Calculated properties

Task: estimate the r2SCAN with spin–orbit coupling result for V<sub>2</sub>MoCo in P4/mmm.
Answer: anisotropy constant K 0.054 MJ/m³, E<sub>MCA</sub> 0.018 meV per magnetic atom, anisotropy field 0.48 T, dimensionless magnetic hardness (κ) 0.92 and theoretical maximum energy product 16 kJ/m³

Q: What does r2SCAN with spin–orbit coupling give for MgAl<sub>4</sub>VO<sub>8</sub> in R3m?
A: The anisotropy constant K is -0.063 MJ/m³ and the E<sub>MCA</sub> is -0.052 meV per magnetic atom.